DFT results

Task: estimate the PBEsol+D3 result for CdInAlO4 in R3m, No. 160 (-1% axial strain in the [11-20] direction) (remark: doubtful: the differences between the cells may be largely numerical noise or rounding).
Answer: m_e* 0.21 m_0

Q: What does DFT (r2SCAN) give for Ga2Al3Sb4As in Imm2?
A: The m_e* is 0.10 m_0.

Q: What does DFT-PBEsol give for BaCaTi2O6 in P4/mmm, No. 123 (at a pressure of 12 GPa)?
A: The m_e* is 0.53 m_0.

Task: estimate the rSCAN result for ellisite (Tl3AsS3) in R3m, No. 160.
Answer: m_e* 0.43 m_0

Q: What does DFT-PBE give for InAlO3 in R3c, No. 161 (ε_biax = -0.5% in the (10-10) plane)?
A: The m_e* is 0.28 m_0.

Task: estimate the PBE+D4 result for cubic LaAlO3 in Pm-3m, No. 221 (ε_biax = -2% in the (111) plane).
Answer: m_e* 0.54 m_0

Q: What does DFT-PBE give for alpha-cristobalite-like CO2 in P41212, No. 92?
A: The m_e* is 1.02 m_0.

Q: What does DFT-PBEsol give for Ba2ZrPbO6 in P4/mmm, No. 123?
A: The m_e* is 0.20 m_0.

Q: What does DFT-PBE give for WMoO6 in P21/m (-1% uniaxial strain along [001])?
A: The m_e* is 0.51 m_0.

Task: estimate the DFT-PBE result for In2AlGaO6 in Cm.
Answer: m_e* 0.25 m_0

Task: estimate the PBE+D3(BJ) result for Sn3S4Se2 in P-3m1, No. 164.
Answer: m_e* 0.34 m_0

Q: What does DFT (r2SCAN) give for a two-dimensional structure of ordered W0.5Mo0.5S2 (uniaxially strained in-plane by -2%, normal to a shortest lattice vector)?
A: The m_e* is 0.40 m_0.

Task: estimate the DFT (r2SCAN) result for Ga3Al2P2Sb3 in Imm2, No. 44 (remark: doubtful).
Answer: m_e* 0.13 m_0

Q: What does DFT (r2SCAN) give for Al3As2Sb in Imm2, No. 44?
A: The m_e* is 0.34 m_0.

Q: What does DFT-PBE give for YSc6InN8 in Pmm2, No. 25 (remark: doubtful: the gap is so narrow that the bands may be inverted)?
A: The m_e* is 0.27 m_0.

Task: estimate the DFT-PBEsol result for Ag3NaS2 in Ibam.
Answer: m_e* 0.63 m_0

Q: What does LDA (VWN) give for AlBN2 in P-4m2, No. 115 (ε_biax = -3.6% in the (001) plane)?
A: The m_e* is 0.51 m_0.

Q: What does GLLB-SC give for α-quartz GeO2?
A: The m_e* is 0.47 m_0.

Task: estimate the DFT-PBE result for Ba2ZrTiO6 in Pmm2, No. 25 (at a pressure of 2 GPa).
Answer: m_e* 0.70 m_0

Q: What does DFT-PBE give for Pb2TiHfO6 in Pmm2, No. 25 (ε_biax = -2% in the (001) plane) (remark: doubtful)?
A: The m_e* is 1.04 m_0.

Q: What does DFT-PBEsol give for ordered Si0.5Ge2.5N4 in Pm, No. 6?
A: The m_e* is 0.29 m_0.

Experiment gives CdS (P63mc) an electron mass of 0.2 m_e (0 K).
Task: estimate the rSCAN result for wurtzite CdS in P63mc, No. 186.
Answer: m_e* 0.16 m_0

Task: estimate the DFT-PBEsol result for ordered Mg0.25Zn0.75O in P3m1, No. 156 (ε_biax = -1% in the (0001) plane).
Answer: m_e* 0.20 m_0

Task: estimate the DFT (LDA) result for Mo2Se3Te in P-3m1 (remark: doubtful: the gap is so narrow that the bands may be inverted).
Answer: m_e* 0.62 m_0

Task: estimate the DFT-PBE result for BaSnP2O8 in C2/m, No. 12 (-3% axial strain in the [010] direction).
Answer: m_e* 0.69 m_0

Task: estimate the DFT-PBEsol result for ordered Ga1.5Al0.5O3 in Cm, No. 8 (ε_biax = -0.5% in the (001) plane).
Answer: m_e* 0.27 m_0

Q: What does DFT-PBEsol give for K2NaAsCl6 in Fm-3m, No. 225 (at a pressure of 4 GPa)?
A: The m_e* is 0.49 m_0.

Task: estimate the DFT (r2SCAN) result for B-Ta2O5 in C2/c, No. 15 (under biaxial strain of +2.25% in the (010) plane, other dimensions fixed) (remark: doubtful).
Answer: m_e* 1.29 m_0

Q: What does DFT-PBE give for ordered Ge0.5Si0.5O2 in P-421m, No. 113?
A: The m_e* is 0.31 m_0.

Q: What does DFT (r2SCAN) give for brannerite-type ZnV2O6?
A: The m_e* is 1.75 m_0.

Task: estimate the PBE+D3(BJ) result for SnPtS4 in C2/m, No. 12 (-1.5% axial strain in the [001] direction).
Answer: m_e* 0.58 m_0

Task: estimate the LDA+U result for CdSnO2 in P4mm.
Answer: m_e* 0.32 m_0